First-principles data

Rb6Fr2Te3Se [Fmm2] was studied in HSE06 hybrid DFT, where its hole effective mass (harmonic mean over directions) equals 1.827 m_0 and its mixing energy relative to FrRb3Te2 and FrRb3Se2 in the P-4m2 structure equals 4.473 meV/atom.
Fe4AlGa3Ge4 [I4mm] was studied in DFT (PBEsol), where its average DOS within approximately ±0.4 eV of the Fermi level equals 0.622 states/eV per atom, its GH equals 84.96 GPa, its aggregate Young's modulus Y (VRH) equals 213.1 GPa, its highest zone-center phonon frequency of the computed cell equals 361.4 1/cm, its mixing energy relative to FeAlGe and FeGaGe in the P4/nmm structure equals -0.098 meV/atom and its Poisson's ratio (Voigt–Reuss–Hill average) equals 0.254.
Within DFT-LDA, CdHgZn4S2Te4 [C222] is found to have a Debye characteristic temperature from elastic data of 215.2 K.
the hafnium zirconium platinum selenide HfZrPtSe6 [P3m1] ((0001)-plane biaxial strain: +1%) was studied in r2SCAN+rVV10, where its theoretical minimum vertical band gap equals 0.954 eV.